First-principles data

| crystal | space group | case | method | remark | result |
|---|---|---|---|---|---|
| aqueous wet-etch step in which water breaks the Si-Cl bond of the post-halogen-etch silicon model cluster Si(SiH3)3-Cl | - | no further explicit waters, etchant at 1 mol/L, direct path with no adduct | ωB97M-V/SMD//B3LYP-D4 | this method missed its lab check | Gibbs energy of the reactant complex relative to the separated reactants (25 °C) 13.5 kJ/mol; Gibbs energy of the transition state relative to the separated reactants (Si-O forms, Si-Cl breaks and H transfer, 25 °C) 104.5 kJ/mol; Gibbs energy of the product complex relative to the separated reactants (25 °C) 36.0 kJ/mol |
| germanium (100)-(2×1) surface whose dimers each carry one OH and one H, with OH always on the same side of the row | - | etch step (*Ge)2(*GeH)Ge(OH) + HBr(g) → (*Ge)(*GeH)GeBr(OH) + *GeH (HBr breaking the Ge-Ge back bond), at the Ge that starts bonded to O at 1.80, Ge at 2.44, Ge at 2.45 and Ge at 2.52 Å, whose 2.44 Å bond breaks, 1.28 nm² cell | HSE06-D3(BJ)//r²SCAN+rVV10 | not checked against measurements | reaction energy (from the separated reactants to the product) -0.38 eV |
| Si0.5Ge0.5(100)-(2×1), with one Cl on each dimer atom | - | etch step (*Ge)2SiCl2 → the surface without it + SiCl2(g) (SiCl2 leaving; once the site has reacted with 1 HCl), at the Si that starts bonded to Cl at 2.05, Cl at 2.07, Ge at 2.40 and Ge at 2.41 Å, whose 2.41 Å bond breaks, whose 2.40 Å bond breaks, 1.22 nm² cell | RPBE//r²SCAN+rVV10 | not checked against measurements; includes the strain of a crowded layer; one random arrangement of the alloy | reaction energy (to the adsorbed products, before desorption) 0.94 eV |
| hexagonal lanthanum oxide | P-3m1 | (Sr(La) + F(O)) complex, charge +1, spin 1/2, on the O site with 6 La at a mean 2.73 Å, about C1 symmetry, nucleus: La with 7 O at 2.31 to 2.81 Å, 2.81 Å from the atom with the most spin | PBEsol on HSE06 geometries | a lower, rearranged state exists | net spin on the atom (in its Voronoi cell) -0.002 electrons |
| single Hf atom on free-standing monolayer 1H-WSe2 with one Se of the top layer substituted by O | - | - | HSE06+rVV10 on r²SCAN+rVV10 geometries | the same calculation in r2SCAN+rVV10 missed its lab check; a lower state that displaces an atom of the sheet isn't counted | binding energy (at its deepest site, against the free atom, positive if bound) 3.87 eV; energy relative to an adatom on the pristine sheet (at its deepest site) -2.23 eV |
| clean Si(001)-2×1 | - | band of the bend of GeH bonded to Ge and two Si (2 modes per cell) at the reacting site after the step SiHCl3(g) → SiCl3* + H* (at the two atoms of one dimer (bare Ge and bare Ge)), 2.4 nm² cell | DFT-PBEsol | not checked against measurements; the product may have lower forms | infrared intensity (per cell, field normal to the surface) 0.1 km/mol |
| gas-phase protolysis Pt(acac)2 + (CH3)2NNH2 → Pt(CH3N(CH3)NH)(acac) + Hacac | - | Hacac: acetylacetone (enol), acac: acetylacetonate | ωB97X-D3(BJ) | - | Pt-O distance (reacting bond in the first reactant) 1.99 Å; Pt-O Mayer bond order (reacting bond in the first reactant) 1.21; Hirshfeld charge on the Pt in the first reactant 0.34 e; H-N distance (reacting bond in the second reactant) 1.01 Å; H-N Mayer bond order (reacting bond in the second reactant) 0.99 |
| a-Si2N2O (1.7 NH2 nm⁻², 3.4 OH nm⁻², 3.4 NH nm⁻²) | - | etch step (*O)Si(OH)3 + H2O(g) → *OH + Si(OH)4(g) (H2O breaking the last Si-O back bond, with a neighbouring group of the surface as the proton's relay; once the site has reacted with 2 H2O), at the Si that starts bonded to O at 1.62, O at 1.63, O at 1.63 and O at 1.68 Å, whose 1.68 Å bond breaks, 1.18 nm² cell | RPBE//r²SCAN+rVV10 | r2SCAN+rVV10 missed its lab check on barriers; a barrierless path may exist; a higher saddle may lie on the way; its edge-sharing tetrahedra may be unusually reactive; one patch of a glass that a learned potential made; one site of one small amorphous model; the saddle covers only a later part of the step; the surface is metastable, as it has a lower form | activation barrier (from the adsorbed state) 0.78 eV; transition-state energy (relative to the separated reactants) 0.38 eV |